First-principles data

Q: What does MACE-MPA-0 (machine-learned potential) give for CuHgNaS4Sn (No. 82)?
A: The heat of formation is -0.47 eV per atom.

Task: estimate the DFT-LDA result for Pd5In (P4/mmm) (remark: doubtful: it includes the strain energy of another functional's geometry).
Answer: heat of formation -0.18 eV per atom

Q: What does MS-PBEl give for Br4HfI2Rb2 (No. 12)?
A: The heat of formation is -1.58 eV per atom.

Task: estimate the GGA-PBEsol result for CCuNSe (No. 160).
Answer: heat of formation 0.29 eV per atom

Q: What does DFT-LDA give for GaMn4Si4Zn3 (No. 38) (remark: doubtful: it includes the strain energy of another functional's geometry)?
A: The heat of formation is -0.11 eV per atom.

Q: What does PET-OMAD-S (machine-learned potential) give for AlAs5Ga2In2 (No. 8)?
A: The heat of formation is -0.28 eV per atom.

Q: What does SevenNet-0+D3(BJ) (machine-learned potential) give for BrI3O4Y4 (No. 8)?
A: The heat of formation is -2.96 eV per atom.

Task: estimate the DFT-LDA result for Ga3Ge2ZnZr3 (No. 189) (remark: doubtful: it includes the strain energy of another functional's geometry).
Answer: heat of formation -0.50 eV per atom